First-principles data

With HSE06-D3//r2SCAN+rVV10, we obtain for the NH2/Si0.5Ge0.5(100) adsorption system, clean p(2×2) substrate with buckled dimers (coverage 0.82 per nm², intact) (remark: the same calculation in r2SCAN+rVV10 missed its lab check; one random arrangement of the alloy) a binding energy to the surface (negative if bound) of -3.58 eV.
Calculations on atomic H adsorbed on β-Si3N4(0001) with 6.0 Si-H and 6.0 NH per nm² (coverage 0.67 per nm²) with HSE06-D3//r2SCAN+rVV10 (remark: not checked against measurements) yield a binding energy to the surface (negative if bound) of -0.05 eV and an E_ads (vs. ½ H2) of 2.21 eV.
With rev-vdW-DF2, we obtain for the BH2F adsorbate on Ir(211) (remark: this method missed its lab check; a bond is so stretched that an adsorbate may be little more than its pieces; some starts fell apart, so it may be short-lived) a ΔE_ads (negative for stable adsorption) of -1.32 eV and a ΔEf (vs. BH3(g), HF(g), H2(g)) of -2.75 eV.
Calculations on AlCl3 on GaN(0001) with the top Ga atoms 75% OH- and 25% H2O-covered (coverage 0.95 per nm², intact) with RPBE-D3//r2SCAN+rVV10 (remark: not checked against measurements; the slab has an unscreened polarization field; counts from the monomer, though the vapour can be largely dimers; the surface is metastable, as it has a lower form; a bond of the surface opens) yield a binding energy to the surface (negative if bound) of -2.22 eV.
With optB88-vdW//rev-vdW-DF2, we obtain for TiCl4 adsorbed on the TiSi2 (131) facet terminated by silicon and titanium (C54 structure, a axis shortest, c axis longest) (remark: the same calculation in rev-vdW-DF2 missed its lab check) a ΔE_ads (negative for stable adsorption) of -3.26 eV and an energy of formation from Ti(s), HCl(g) and H2(g) of -8.32 eV.
Calculations on the H2S + chlorinated monoclinic HfO2(-111) system with 2.3 terminal and 6.9 bridging Cl per nm² (coverage 0.76 per nm², intact) with RPBE-D3//r2SCAN+rVV10 (remark: not checked against measurements) yield a binding energy to the surface (negative if bound) of -0.24 eV.
With r2SCAN+rVV10, we obtain for AlMeCl2 adsorbed on α-cristobalite SiO2(101) with 4.9 single silanols per nm² (coverage 0.61 per nm², intact) (remark: this method missed its lab check; counts from the monomer, though the vapour can be largely dimers) a binding energy to the surface (negative if bound) of -1.62 eV.
With RPBE-D3//r2SCAN+rVV10, we obtain for CH3F adsorbed on a bare anatase TiO2(101) slab (coverage 0.86 per nm², intact) (remark: not checked against measurements) a binding energy to the surface (negative if bound) of -0.43 eV.
With HSE06-D3//r2SCAN+rVV10, we obtain for SiH4 on Si(111) terminated by one F atom per surface Si atom (coverage 0.87 per nm², intact) (remark: not checked against measurements; an idealized termination) a binding energy to the surface (negative if bound) of -0.18 eV.
With vdW-DF2, we obtain for SiH2(NEt2)2 adsorbed on TiN(111), with a full layer of NH in the places of the next N (coverage 0.68 per nm², intact) (remark: not checked against measurements; an idealized termination) a binding energy to the surface (negative if bound) of -0.69 eV.
Calculations on acetylacetone (enol) adsorbed on bare hexagonal La2O3(0001) (coverage 0.83 per nm², intact) with ωB97M-V//r2SCAN+rVV10 (remark: at best metastable, as a reacted form is lower in r2SCAN+rVV10) yield a binding energy to the surface (negative if bound) of -1.65 eV.
Calculations on H2O2 adsorbed on Rh(111) with optB88-vdW//rev-vdW-DF2 (remark: the same calculation in rev-vdW-DF2 missed its lab check; some starts fell apart, so it may be short-lived) yield a ΔE_ads (negative for stable adsorption) of -0.66 eV and a formation energy relative to H2O(g) and H2(g) of 2.74 eV.